At the DFT (LDA) level, orthorhombic Ag2InBi3 [Amm2] ((001)-plane biaxial strain: +1.5%) shows a computed band gap of 0.0 eV.
At the HSE06+D3 level, triclinic C14H14N4O4 [P-1] (at p = 0.5 GPa) shows a lattice parameter a of 4.635 Å, a lattice constant b of 8.629 Å, a lattice constant c of 8.860 Å, a crystallographic density Dx of 1.528 g/cm3, an average nearest-neighbour interatomic distance of 1.134 Å and a shortest H–neighbor distance in the first coordination shell of 1.036 Å.
According to rev-vdW-DF2, monoclinic BiSe2 [C2/m] (+1.5% biaxial strain parallel to (001), zero out-of-plane strain) (remark: doubtful) has an electron band mass of 0.19 m_0.
According to DFT (LDA), SnGe5Pb2 [Pmm2] has a mean density of states in a window of roughly ±0.2 eV centred on EF of 0.145 states/eV per atom.